HSE06 hybrid DFT gives an O dangling bond (backed by one Si) with added H near the interface of SiO2 on Si(001) (model 2) (3.8 Å into the amorphous SiO2 from interface 2) (remark: one site in one model; shallow levels aren't counted; a lower structure may be missing) a stable charge across the gap of Si of 0.00 e.